We ran r2SCAN+U+rVV10 on CsTl2WBr8 (P2/m) and found that its thallium 6s density of states at the Fermi energy per eV per thallium atom is 0.18, its thallium 6p density of states at the Fermi energy per eV per thallium atom is 0.006, its tungsten 5d density of states at the Fermi energy per eV per tungsten atom is 0.041 and its bromine 4p density of states at the Fermi energy per eV per bromine atom is 0.10. We ran DFT (r2SCAN) on orthorhombic Al2 Au3 Mn1 (Cmmm) and found that its manganese 3d density of states at the Fermi energy per eV per manganese atom is 0.36, its gold 5d density of states at the Fermi energy per eV per gold atom is 0.070 and its aluminum 3p density of states at the Fermi energy per eV per aluminum atom is 0.25. We ran DFT (r2SCAN) on Pd5Bi (Cmme) and found that its palladium 4d density of states at the Fermi energy per eV per palladium atom is 0.48, its bismuth 6s density of states at the Fermi energy per eV per bismuth atom is 0.17 and its bismuth 6p density of states at the Fermi energy per eV per bismuth atom is 0.39. We ran DFT (r2SCAN) on monoclinic Al2 Ga5 Mg5 (C2/m) and found that its gallium 4s density of states at the Fermi energy per eV per gallium atom is 0.081, its gallium 4p density of states at the Fermi energy per eV per gallium atom is 0.42 and its aluminum 3p density of states at the Fermi energy per eV per aluminum atom is 0.27. When tetragonal Sc1 Tc3 W2 (P4/mmm) is calculated with DFT (r2SCAN), the scandium 3d density of states at the Fermi energy per eV per scandium atom is 0.17, the tungsten 5d density of states at the Fermi energy per eV per tungsten atom is 0.28 and the technetium 4d density of states at the Fermi energy per eV per technetium atom is 0.24. We ran DFT (r2SCAN) on orthorhombic Sc5 Sn6 Ti5 (Amm2) and found that its scandium 3d density of states at the Fermi energy per eV per scandium atom is 0.50, its titanium 3d density of states at the Fermi energy per eV per titanium atom is 0.90, its tin 5s density of states at the Fermi energy per eV per tin atom is 0.005 and its tin 5p density of states at the Fermi energy per eV per tin atom is 0.059. When rhombohedral O6 Sb1 Se2 (R3) is calculated with r2SCAN+rVV10, the antimony 5s density of states at the Fermi energy per eV per antimony atom is 0.68, the antimony 5p density of states at the Fermi energy per eV per antimony atom is 0.022, the selenium 4p density of states at the Fermi energy per eV per selenium atom is 0.17 and the oxygen 2p density of states at the Fermi energy per eV per oxygen atom is 0.14. When monoclinic Ga1 In3 Sr3 (C2/m) is calculated with DFT (r2SCAN), the strontium 4d density of states at the Fermi energy per eV per strontium atom is 0.32, the indium 5s density of states at the Fermi energy per eV per indium atom is 0.022, the indium 5p density of states at the Fermi energy per eV per indium atom is 0.43, the gallium 4s density of states at the Fermi energy per eV per gallium atom is 0.009 and the gallium 4p density of states at the Fermi energy per eV per gallium atom is 0.26. We ran DFT (r2SCAN) on Cu3Ta14S24 (P1) and found that its copper 3d density of states at the Fermi energy per eV per copper atom is 0.12, its tantalum 5d density of states at the Fermi energy per eV per tantalum atom is 0.49 and its sulfur 3p density of states at the Fermi energy per eV per sulfur atom is 0.078. When Sr2CuMnO3S (P4/nmm) is calculated with DFT (r2SCAN), the strontium 4d density of states at the Fermi energy per eV per strontium atom is 0.009, the copper 3d density of states at the Fermi energy per eV per copper atom is 0.13, the manganese 3d density of states at the Fermi energy per eV per manganese atom is 0.39, the oxygen 2p density of states at the Fermi energy per eV per oxygen atom is 0.12 and the sulfur 3p density of states at the Fermi energy per eV per sulfur atom is 0.14. When monoclinic Ag1 Au5 (Cm) is calculated with DFT (r2SCAN), the silver 4d density of states at the Fermi energy per eV per silver atom is 0.043 and the gold 5d density of states at the Fermi energy per eV per gold atom is 0.085. We ran DFT (r2SCAN) on B2 NiZn and found that its nickel 3d density of states at the Fermi energy per eV per nickel atom is 0.48 and its zinc 3d density of states at the Fermi energy per eV per zinc atom is 0.009. We ran DFT (r2SCAN) on triclinic Au3 Cu4 Zn2 (P-1) and found that its copper 3d density of states at the Fermi energy per eV per copper atom is 0.093, its gold 5d density of states at the Fermi energy per eV per gold atom is 0.070 and its zinc 3d density of states at the Fermi energy per eV per zinc atom is 0.007. We ran DFT (r2SCAN) on orthorhombic La2 Pt5 Zn3 (Ibam) and found that its lanthanum 5d density of states at the Fermi energy per eV per lanthanum atom is 0.38, its lanthanum 4f density of states at the Fermi energy per eV per lanthanum atom is 0.048, its platinum 5d density of states at the Fermi energy per eV per platinum atom is 0.13 and its zinc 3d density of states at the Fermi energy per eV per zinc atom is 0.007. We ran DFT (r2SCAN) on tetragonal Fe1 Ge4 Ni3 Y2 (P-4m2) and found that its yttrium 4d density of states at the Fermi energy per eV per yttrium atom is 0.44, its iron 3d density of states at the Fermi energy per eV per iron atom is 0.81, its nickel 3d density of states at the Fermi energy per eV per nickel atom is 0.37, its germanium 4s density of states at the Fermi energy per eV per germanium atom is 0.023 and its germanium 4p density of states at the Fermi energy per eV per germanium atom is 0.23. When tetragonal As2 Ba1 Mn1 Pd1 (I-4m2) is calculated with DFT (r2SCAN), the barium 5d density of states at the Fermi energy per eV per barium atom is 0.27, the manganese 3d density of states at the Fermi energy per eV per manganese atom is 0.35, the palladium 4d density of states at the Fermi energy per eV per palladium atom is 0.46, the arsenic 4s density of states at the Fermi energy per eV per arsenic atom is 0.016 and the arsenic 4p density of states at the Fermi energy per eV per arsenic atom is 0.52. When FeRu2Rh9 (P4/mmm) is calculated with DFT (r2SCAN), the iron 3d density of states at the Fermi energy per eV per iron atom is 0.62, the ruthenium 4d density of states at the Fermi energy per eV per ruthenium atom is 1.45 and the rhodium 4d density of states at the Fermi energy per eV per rhodium atom is 0.83. When Ba6IrPt2 (R-3) is calculated with DFT (r2SCAN), the barium 5d density of states at the Fermi energy per eV per barium atom is 0.67, the iridium 5d density of states at the Fermi energy per eV per iridium atom is 0.22 and the platinum 5d density of states at the Fermi energy per eV per platinum atom is 0.054. When monoclinic B1 Ni1 Rh1 (C2/m) is calculated with DFT (r2SCAN), the nickel 3d density of states at the Fermi energy per eV per nickel atom is 0.70, the rhodium 4d density of states at the Fermi energy per eV per rhodium atom is 0.78 and the boron 2p density of states at the Fermi energy per eV per boron atom is 0.14. We ran DFT (r2SCAN) on monoclinic Cu2 Mg7 Ni2 (C2/m) and found that its nickel 3d density of states at the Fermi energy per eV per nickel atom is 0.59 and its copper 3d density of states at the Fermi energy per eV per copper atom is 0.067. We ran DFT (r2SCAN) on monoclinic Ag1 Mg8 Pd2 (Cm) and found that its palladium 4d density of states at the Fermi energy per eV per palladium atom is 0.10 and its silver 4d density of states at the Fermi energy per eV per silver atom is 0.023. When tetragonal Hf2 Nb2 Ru1 (I4/mmm) is calculated with DFT (r2SCAN), the hafnium 5d density of states at the Fermi energy per eV per hafnium atom is 0.78, the niobium 4d density of states at the Fermi energy per eV per niobium atom is 1.11 and the ruthenium 4d density of states at the Fermi energy per eV per ruthenium atom is 0.36. When tetragonal Bi1 Sn2 Sr2 (P4/mbm) is calculated with r2SCAN+rVV10, the strontium 4d density of states at the Fermi energy per eV per strontium atom is 0.19, the tin 5s density of states at the Fermi energy per eV per tin atom is 0.022, the tin 5p density of states at the Fermi energy per eV per tin atom is 0.30, the bismuth 6s density of states at the Fermi energy per eV per bismuth atom is 0.043 and the bismuth 6p density of states at the Fermi energy per eV per bismuth atom is 0.20. We ran DFT (r2SCAN) on TiNbMn2 (Fm-3m) and found that its titanium 3d density of states at the Fermi energy per eV per titanium atom is 0.25, its niobium 4d density of states at the Fermi energy per eV per niobium atom is 0.23 and its manganese 3d density of states at the Fermi energy per eV per manganese atom is 0.53. When triclinic Fe1 Ga1 Y4 (P-1) is calculated with DFT (r2SCAN), the yttrium 4d density of states at the Fermi energy per eV per yttrium atom is 0.65, the iron 3d density of states at the Fermi energy per eV per iron atom is 0.47, the gallium 4s density of states at the Fermi energy per eV per gallium atom is 0.021 and the gallium 4p density of states at the Fermi energy per eV per gallium atom is 0.38. When tetragonal Ir1 Zr3 (I-42m) is calculated with DFT (r2SCAN), the zirconium 4d density of states at the Fermi energy per eV per zirconium atom is 1.02 and the iridium 5d density of states at the Fermi energy per eV per iridium atom is 0.28. When hexagonal Au3 Ca7 (P6_3mc) is calculated with DFT (r2SCAN), the calcium 3d density of states at the Fermi energy per eV per calcium atom is 0.50 and the gold 5d density of states at the Fermi energy per eV per gold atom is 0.034. When monoclinic Mn1 Mo6 Te6 (C2/m) is calculated with r2SCAN+rVV10, the manganese 3d density of states at the Fermi energy per eV per manganese atom is 0.18, the molybdenum 4d density of states at the Fermi energy per eV per molybdenum atom is 0.17, the tellurium 5s density of states at the Fermi energy per eV per tellurium atom is 0.001 and the tellurium 5p density of states at the Fermi energy per eV per tellurium atom is 0.038. We ran DFT (r2SCAN) on orthorhombic Ge1 V5 (Cmmm) and found that its vanadium 3d density of states at the Fermi energy per eV per vanadium atom is 0.91, its germanium 4s density of states at the Fermi energy per eV per germanium atom is 0.026 and its germanium 4p density of states at the Fermi energy per eV per germanium atom is 0.12. When cubic Ca1 Eu1 Fe1 Nb1 O6 (F-43m) is calculated with r2SCAN+U, the calcium 3d density of states at the Fermi energy per eV per calcium atom is 0.001, the europium 5d density of states at the Fermi energy per eV per europium atom is 0.002, the europium 4f density of states at the Fermi energy per eV per europium atom is 1.31, the iron 3d density of states at the Fermi energy per eV per iron atom is 0.041, the niobium 4d density of states at the Fermi energy per eV per niobium atom is 0.019 and the oxygen 2p density of states at the Fermi energy per eV per oxygen atom is 0.004. We ran DFT (r2SCAN) on tetragonal Ge4 Ni1 Ru1 (I4/mcm) and found that its nickel 3d density of states at the Fermi energy per eV per nickel atom is 0.57, its ruthenium 4d density of states at the Fermi energy per eV per ruthenium atom is 0.55, its germanium 4s density of states at the Fermi energy per eV per germanium atom is 0.039 and its germanium 4p density of states at the Fermi energy per eV per germanium atom is 0.21. When monoclinic Ni3 Se2 Te4 (C2/m) is calculated with DFT (r2SCAN), the nickel 3d density of states at the Fermi energy per eV per nickel atom is 0.60, the tellurium 5s density of states at the Fermi energy per eV per tellurium atom is 0.032, the tellurium 5p density of states at the Fermi energy per eV per tellurium atom is 0.42 and the selenium 4p density of states at the Fermi energy per eV per selenium atom is 0.43.